Computed values

Within B3LYP-D4/C-PCM with 12 explicit outer waters, aqueous [La(NO3)(H2O)7]²⁺ (square antiprismatic, singlet, ligand bound by 1 O; ligand, in any protonation state: nitrate) is found to have a mean lanthanum–ligand oxygen bond length of 2.692 Å, an average lanthanum–water bond length of 2.624 Å, a count of donated hydrogen bonds to outer-sphere water of 12 and a number of H-bonds accepted by the solute from the outer waters of 4.